DFT results

compound  system  functional  remark  reaction energy for La doping that consumes hexagonal La2O3 and yields monoclinic HfO2 [eV per La]  vacuum-level offset of the doped film minus that of the undoped film (dopant-side face relative to the opposite face) [eV]
m-HfO2 (001) slab in vacuum (P21/c, 6 cation layers)  2×1 cell, bare, doped with 2 La for Hf and 1 O vacancy per 53 Å² cell, dopants in the second cation layer  LDA on r2SCAN+rVV10 geometries  not checked against measurements  0.497  -1.02